Simulation summary

At the harmonic transition-state theory on r2SCAN+rVV10//rev-vdW-DF2 level, the reaction MoH2Cp2* + H* → MoH2(Cp)* + CpH* on Mo(321) (remark: the same calculation in rev-vdW-DF2 missed its lab check on barriers; only an estimate, as no saddle converged) shows a log₁₀(k1/s⁻¹), forward step, per site with θ = 1 for each adsorbed reactant, T = 200 °C of -6.6, a log₁₀(k1/s⁻¹), forward step, per site with θ = 1 for each adsorbed reactant, T = 300 °C of -3.3, a log₁₀(k1/s⁻¹), forward step, per site with θ = 1 for each adsorbed reactant, T = 400 °C of -1.0 and a log10(k_rev/s⁻¹) at 300 °C, per site at unit coverages of -8.0.
According to harmonic transition-state theory on rev-vdW-DF2, the reaction Co(CO)(NO)* → Co(NO)* + CO* on Co/Si-terminated CoSi2(110) (remark: this method missed its lab check on barriers; the surface itself rearranges; the saddle is mainly another motion than the bond's breaking) has a log₁₀ of the forward rate constant kf (s⁻¹) at 200 °C of 11.1, a log₁₀ of the forward rate constant kf (s⁻¹) at 300 °C of 11.3, a log₁₀ of the forward rate constant kf (s⁻¹) at 400 °C of 11.4 and a log10(k_rev/s⁻¹) at 300 °C, per site at unit coverages of 5.7.
At the harmonic transition-state theory on RPBE//rev-vdW-DF2 level, C₂H₅* → CH₃CH* + H* on Cu(111) shows a log₁₀ of the forward rate constant kf (s⁻¹) at 200 °C of 1.0, a log₁₀ of the forward rate constant kf (s⁻¹) at 300 °C of 3.0, a log₁₀ of the forward rate constant kf (s⁻¹) at 400 °C of 4.5 and a log10(k_rev/s⁻¹) at 300 °C, per site at unit coverages of 8.7.
According to harmonic transition-state theory on RPBE//rev-vdW-DF2, the reaction CCCCC* → CCC* + C2* on Ru(0001) (remark: the barrier may be too low, as DFT didn't follow the whole path) has a log₁₀ of the forward rate constant kf (s⁻¹) at 200 °C of 0.2, a log₁₀ of the forward rate constant kf (s⁻¹) at 300 °C of 2.4, a log₁₀ of the forward rate constant kf (s⁻¹) at 400 °C of 3.9 and a log10(k_rev/s⁻¹) at 300 °C, per site at unit coverages of 1.3.